Calculated properties

Formula & Symmetry & Case & Method & Remark & Result & measured \\
\hline
CuAl6 & C2/m & neutral Cu vacancy, 35-atom cell, Al-rich & DFT (PBEsol) & - & formation energy 0.69 eV & - \\
Cu3In2AlO6 & - & (100) film, about 14 Å thick (on the ordered crystal's own axes) & optB86b-vdW & - & conduction band minimum below the vacuum level 5.68 eV & - \\
ordered GeS0.5Te0.5 & No. 8 & neutral tellurium antisite on the sulfur site (Te_S), 36-atom cell & hybrid DFT (HSE06) & - & calculated largest eigenvalue gap in the neighborhood of the Fermi level 0.823 eV; calculated occupied-unoccupied gap 0.823 eV & - \\
Si2Ta (001) surface & No. 139 & 4.1 Å film & DFT (PBEsol) & - & average nearest-neighbor distance 2.513 Å; distance between the top and bottom atomic planes of the slab 2.463 Å; minimum atomic pair distance r_min 2.463 Å & - \\
rock-salt BaS (001) surface & No. 225 & 9.6 Å film & HSE06@PBE & - & E_vac − E_VBM 4.90 eV & BaS (cubic, Fm-3m): ionisation energy 4.9 eV (298 K, photoelectric threshold) \\
ZrTe2 & P-3m1 & sheet, 2 layers & PW91 & - & density of states within about 0.2 eV of the Fermi energy 0.312 states/eV per atom & - \\
ordered Al0.75In0.25P & No. 215 & - & DFT (PBEsol) & - & bulk modulus 82 GPa & - \\
C2Si & P3m1 & (11-20) surface, 8.8 Å film & DFT (PBE) & - & conduction band minimum below the vacuum level 4.84 eV & - \\
N2SnZn (100) surface & No. 29 & 14.8 Å film & DFT (PBE) & - & γ_surf 1.12 J m-2 & - \\
SeTi (010) surface & No. 62 & 5.1 Å film & DFT (PBE) & doubtful: it includes the strain energy of another functional's geometry & γ_surf 0.96 J m-2 & - \\
ordered CdS0.6Se0.4 (11-20) surface & No. 160 & 6.3 Å film & DFT (PBE) & - & conduction band minimum below the vacuum level 4.04 eV & - \\
C3InNb4 & No. 194 & - & WC & - & density of states within about 0.4 eV of the Fermi energy 0.272 states/eV per atom & - \\